Computed values

Q: What does r²SCAN+D3(BJ) give for Sn2S2SeTe (space group P3m1) (+1.5% biaxial strain in the (0001) plane)?
A: The theoretical energy gap is 0.00 eV.

Task: estimate the optB88-vdW result for W3PtS2Se6 (space group P3m1).
Answer: theoretical energy gap 0.00 eV